DFT results

vdW-DF-C09 gives a neutral Al-on-Si antisite in La3AuAl3Si2 (P31m) (27-atom cell, from the pure elements) (remark: doubtful: it includes the strain energy of another functional's geometry) a formation energy E$_{f}$ of 0.69 eV.